Computed values

(100) hafnium germanate surface (P4/nbm, #125), 12.7 Å film by HSE06 -> ionization potential 8.65 eV
Zn$_{3}$Cu$_{2}$Sc$_{3}$ (P$\bar{6}$2m, #189), neutral Zn vacancy defect ($\mathrm{Vac_{Zn}}$), 24-atom cell by r²SCAN -> mean outward shift of the defect site's first shell of neighbours 0.013 Å, largest shift of a host atom 0.249 Å